Crystal & Case & Theory & Remark & Adsorption energy before reaction (negative if bound) [eV] & Reaction energy (from the separated reactants to the separated products) [eV] & Reaction energy (from the separated reactants to the adsorbed products, before desorption) [eV] & Desorption energy of the gaseous product [eV] \\
\hline
a-SiO2 surface, F surface density 4.1 nm⁻² & etch step (*O)SiF3 + Cl2(g) → *OCl + SiClF3(g) (Cl2 breaking the last Si-O back bond; once the site has reacted with 1 HF), one Si at the site coordinated before the step to F at 1.56, 1.56 and 1.57 Å and O at 1.60 Å, 1.45 nm² simulation cell & HSE06-D3(BJ)//r2SCAN+rVV10 with a CCSD(T) cluster correction & not checked against measurements; one patch of a glass that a learned potential made; one site of one small amorphous model; the surface is metastable, as it has a lower form & -0.19 & 1.53 & 1.17 & 0.36 \\